Calculated properties

When an O vacancy near the interface of HfO2/SiO2 on Si0.5Ge0.5(001) strained to Si (0.3 Å into the Si0.5Ge0.5 from interface 1, the upper (001) face of Si0.5Ge0.5 against SiO2, total charge 0, reaction: Si-Si + H2O → Si-OH + H-Si) is calculated with HISS + transition-state theory with a kT/h prefactor (remark: one path at one site in one model; not checked against measurements), the common logarithm of the zero-point-corrected back-reaction rate in s⁻¹ at 125 °C is -9.6 and the common logarithm of the zero-point-corrected back-reaction rate in s⁻¹ at 400 °C is -0.1. We ran r2SCAN on a substitutional Re impurity at the Mg site in B1 MgO (total magnetization (μB): 1 for q = 0, 0 for q = -1) and found that its configuration-coordinate difference ΔQ between the q = 0 and q = -1 equilibrium geometries is 1.12 amu^½ Å and its largest atomic displacement between the 0 and -1 charge states is 0.09 Å.